| compound | symmetry | system | functional | result |
|---|---|---|---|---|
| Sb6GaP3As4 | R3m, rhombohedral | constrained to the In6GaP3As4 lattice | DFT (PBEsol) | density of states within about 0.4 eV of the Fermi level 0.450 states/eV per atom |
| TiNb3Co4Ni2Al2 | Cm, monoclinic | - | DFT (PBEsol) | density of states within about 0.4 eV of the Fermi level 0.904 states/eV per atom; highest zone-centre vibration of the computed cell 411.4 cm⁻¹ |
| Sr2Ca2Ru4Si3Ge | I4mm, tetragonal | - | vdW-DF3-opt2 | density of states within about 0.4 eV of the Fermi level 0.456 states/eV per atom; energy of mixing from SrCaRu2Ge2 and SrCaRu2Si2 in the P4mm structure -3.253 meV/atom |
| Co2CdGe2 | C2/m | - | DFT (PBEsol) | density of states within about 0.4 eV of the Fermi level 0.905 states/eV per atom |
| CaAg4Au | R3m | - | HSE06 hybrid DFT | density of states within about 0.4 eV of the Fermi level 0.320 states/eV per atom; highest zone-centre vibration of the computed cell 224.1 cm⁻¹; energy of mixing from CaAu5 and CaAg5 in the F-43m structure -29.63 meV/atom |
| Pt6Cd3Ag | Pm | - | WC | density of states within about 0.4 eV of the Fermi level 0.548 states/eV per atom |
| TiNb5W2Al4 | I4mm, tetragonal | [110], [001] shear strain component = +2.4% | r2SCAN+SOC | density of states within about 0.4 eV of the Fermi level 0.670 states/eV per atom; energy relative to the unstrained cell 2.049 meV/atom; shear stress 1.674 GPa |
| ordered Sn0.4Si0.1Ge0.5 | Imm2, orthorhombic | - | r2SCAN+rVV10 | density of states within about 0.4 eV of the Fermi level 0.073 states/eV per atom; energy of mixing from Sn2Si3 and Sn2Ge3 in the Imm2 structure -0.902 meV/atom |
| Zr4CoNi | I422, tetragonal | - | DFT-LDA | density of states within about 0.4 eV of the Fermi level 1.109 states/eV per atom |
| PdCu | R-3m, rhombohedral | - | r2SCAN meta-GGA | density of states within about 0.4 eV of the Fermi level 0.517 states/eV per atom; shear modulus (Hill average) 64.38 GPa; Young's modulus (Hill average) 171.8 GPa; highest zone-centre vibration of the computed cell 246.4 cm⁻¹; energy relative to the CsCl type structure 38.81 meV/atom; Poisson's ratio (Hill average) 0.334 |
| Au3CuAg2 | C2/m | - | r2SCAN meta-GGA | density of states within about 0.4 eV of the Fermi level 0.255 states/eV per atom; shear modulus (Hill average) 26.34 GPa; Young's modulus (Hill average) 74.23 GPa; highest zone-centre vibration of the computed cell 168.3 cm⁻¹; energy of mixing from AuCu and AuAg in the P4/mmm structure 33.23 meV/atom; Poisson's ratio (Hill average) 0.409 |
| Ca4Zn2NiRu3 | Cm, monoclinic | - | DFT-LDA | density of states within about 0.4 eV of the Fermi level 0.648 states/eV per atom |
| Y2Co4SiGeAs2 | Amm2 | - | HSE06 hybrid DFT | density of states within about 0.4 eV of the Fermi level 0.318 states/eV per atom; spin polarisation near the Fermi level -8.10 %; largest spin moment on one atom 1.078 μB; energy of mixing from YCo2SiAs and YCo2GeAs in the I4mm structure 23.95 meV/atom |
| ZrNbPd2Ga2 | Pm | - | r2SCAN meta-GGA | density of states within about 0.4 eV of the Fermi level 0.521 states/eV per atom; highest zone-centre vibration of the computed cell 251.5 cm⁻¹; energy of mixing from NbPdGa and ZrPdGa in the I4mm structure 5.763 meV/atom |
| Ge9Sn5 | R3m | - | DFT (PBEsol) | density of states within about 0.4 eV of the Fermi level 0.086 states/eV per atom; shear modulus (Hill average) 32.20 GPa; Young's modulus (Hill average) 80.93 GPa; elastic constant C11 101.7 GPa; elastic constant C12 34.74 GPa; elastic constant C13 29.16 GPa |
| IrRhPt10 | I4/mmm, tetragonal | (001) plane strained biaxially by +3% | DFT-LDA | density of states within about 0.4 eV of the Fermi level 1.513 states/eV per atom |
| HfNbNi | P4/nmm, tetragonal | - | HSE06 hybrid DFT | density of states within about 0.4 eV of the Fermi level 0.613 states/eV per atom |
| TaNb5Mo4Rh2 | I4/mmm, tetragonal | - | DFT (PBEsol) | density of states within about 0.4 eV of the Fermi level 0.719 states/eV per atom; shear modulus (Hill average) 74.39 GPa; Young's modulus (Hill average) 201.9 GPa; highest zone-centre vibration of the computed cell 259.9 cm⁻¹; energy of mixing from Ta3Mo2Rh and Nb3Mo2Rh in the P4/mmm structure 1.771 meV/atom; Poisson's ratio (Hill average) 0.357 |
| LiCu3 | Pm-3m, cubic | - | HSE06 hybrid DFT | density of states within about 0.4 eV of the Fermi level 0.255 states/eV per atom |
| Sc9Hf2Zr | Immm, orthorhombic | -0.75% uniaxial strain parallel to [010] | HSEsol | density of states within about 0.4 eV of the Fermi level 1.199 states/eV per atom; energy relative to the unstrained cell 0.150 meV/atom; uniaxial stress, positive in tension -0.328 GPa |
| SnSi4Ge2C | Pm | - | HSE06 hybrid DFT | density of states within about 0.4 eV of the Fermi level 0.092 states/eV per atom; highest zone-centre vibration of the computed cell 760.0 cm⁻¹; energy of mixing from SnSi6C and SnGe6C in the Pm structure -5.265 meV/atom |
| NbMo3V8 | P-4m2, tetragonal | - | DFT-LDA | density of states within about 0.4 eV of the Fermi level 0.781 states/eV per atom |
| MgMo2O4 | Fd-3m | at 12 GPa | WC | density of states within about 0.4 eV of the Fermi level 0.436 states/eV per atom |
| Y4Hf3ZrPb4 | C2/m, monoclinic | constrained to the Y4Hf3ZrSb4 lattice | HISS | density of states within about 0.4 eV of the Fermi level 0.868 states/eV per atom |